formula; symmetry; case; method; remark; surface energy σ [J/m2]
trigonal Cr2Al(10-10) surface; P-3m1; 3.5 Å film; HISS; doubtful: it includes the strain energy of another functional's geometry; 3.3
trigonal Co6PdNi(11-20) surface; P3m1; 6.3 Å film; BEEF-vdW; doubtful: it includes the strain energy of another functional's geometry; 2.1
orthorhombic Mn6Co5Ga(010) surface; Cmmm; 18.1 Å film; PBEsol; -; 2.8
rhombohedral Co3Al4(0001) surface; R-3m; 12.8 Å film; EAM (force field); -; 2.0